Im3̄m Ta(110) on a Pm3̄m LaAlO₃(110) substrate by r2SCAN+rVV10 (remark: this method failed a lab check: work of separation) → work of separation 2.22 J/m²
Pbam Ti₉Se₂(010) on an Im3̄m Ta(110) substrate by r2SCAN+rVV10 → work of separation 3.21 J/m², shortest distance across 2.56 Å, contact potential -0.98 eV
Pmc2₁ AlInN₂(100) [wurtzite (11-20)] on a Pnma LaYO₃(110) substrate by r2SCAN+rVV10 → work of separation 2.43 J/m², shortest distance across 1.77 Å, interface dipole 2.82 eV
Pm3̄n Mo₃Ge(111) on a P3̄m1 Pr₂O₂Se(0001) substrate by r2SCAN+rVV10 (remark: this method failed a lab check: work of separation) → work of separation 2.96 J/m²
R-3m RbSmSe2(10-14) on C2/m SrBi2O4(100) by r2SCAN+rVV10 → work of separation 0.38 J/m², shortest distance across 2.51 Å, interface dipole 0.48 eV
I4̄2m Cu₂ZnGeS₄(001) on a Pca2₁ ZrO₂(100) substrate by r2SCAN+rVV10 → work of separation 0.91 J/m², shortest distance across 2.00 Å, interface dipole 0.18 eV
I4/mmm RbAgO(110) on a P3̄m1 Sm₂O₂Se(011̄1) substrate by r2SCAN+rVV10 → work of separation 0.49 J/m², shortest distance across 2.47 Å, interface dipole -2.16 eV
P-6m2 LiPd(10-10) on Cm AlGa3N4(010) [wurtzite (11-20)] by r2SCAN+rVV10 (remark: this method failed a lab check: work of separation) → work of separation 2.03 J/m²
P3̄m1 SrZn₂As₂(101̄1) on a P4̄m2 AlGaAs₂(100) [zincblende (110)] substrate by r2SCAN+rVV10 → work of separation 0.56 J/m², shortest distance across 2.45 Å, interface dipole -1.00 eV
I4/mmm CaO2(001) on P-4m2 Ga2AsP(100) [zincblende (110)] by r2SCAN+rVV10 → work of separation 1.12 J/m², shortest distance across 1.58 Å, interface dipole -0.67 eV
I4/mmm MoSi2(101) on P4/mmm Ca3BN3(110) by r2SCAN+rVV10 (remark: this method failed a lab check: work of separation) → work of separation 1.57 J/m²
Pm3̄m LuPd(111) on a Fm3̄m K₂SiF₆(111) substrate by r2SCAN+rVV10 (remark: this method failed a lab check: work of separation) → work of separation 0.30 J/m²